Rb3HSe2O8 in C2/c was studied in r2SCAN (remark: has imaginary modes; without LO-TO splitting), where its ω_max(Γ) equals 1575 1/cm.
Within r2SCAN, monoclinic CuAu2F8 in P21/c (remark: without LO-TO splitting) is found to have an ω_max(Γ) of 629 1/cm.
Within r²SCAN+U, MgTaMoO6 in P42nm (remark: without LO-TO splitting) is found to have an ω_max(Γ) of 866 1/cm.
Within r2SCAN, orthorhombic MnCoGe in Pnma (remark: without LO-TO splitting) is found to have an ω_max(Γ) of 317 1/cm.